{"compound": "K2TeBrF6", "space_group": "Fm-3m", "system": "P = 4 GPa", "method": "DFT (r2SCAN)", "lattice constant a [Å]": 9.321, "density [g/cm³]": 3.279, "mean distance to the nearest neighbour [Å]": 2.323, "shortest distance from K to its first shell of neighbours [Å]": 3.313, "longest distance from K to its first shell of neighbours [Å]": 3.313, "change in volume [%]": -14.26}
{"compound": "Pt5PdGe2Si", "space_group": "Amm2", "method": "DFT (r2SCAN)", "lattice constant a [Å]": 3.624, "lattice constant b [Å]": 11.42, "lattice constant c [Å]": 6.558, "density [g/cm³]": 15.35, "mean distance to the nearest neighbour [Å]": 2.487, "shortest distance from Pt to its first shell of neighbours [Å]": 2.454}
{"compound": "SnCdHgSe3", "space_group": "P3m1", "method": "r²SCAN+SOC", "mean electron effective mass [electron masses]": 0.16}
{"compound": "MnFeAl4O8", "space_group": "I-4m2", "method": "PBE+U", "computed gap between filled and empty bands at the mesh's k-points, which can be wider than the band gap (0 if under 0.1 eV) [eV]": 2.91}